Calculations on TaMo3Se7Te (No. 156) (under an applied pressure of 1.5 GPa) with r2SCAN+D3(BJ) yield a volume per atom of 20.7 Å^3/atom. Calculations on GaAl3N3As (No. 156) (-2.4% (0001) biaxial strain) with N12 yield a volume per atom of 12.4 Å^3/atom.